DFT results

Task: estimate the optB86b-vdW on r2SCAN geometries result for the silicon interstitial in Ti2AlN in No. 194 (remark: not checked against measurements).
Answer: dissolution energy of Si, referenced to bulk Si 1.38 eV

Task: estimate the optB88-vdW//rev-vdW-DF2 result for cyclo[CH2CH2CHCHCH2CHCHCH]* + O* → cyclo[CH2CHCHCH2CHCHCHCH]* + OH* on Cu(111) (remark: the same calculation in rev-vdW-DF2 missed its lab check).
Answer: activation barrier with respect to the separately adsorbed reactants 0.57 eV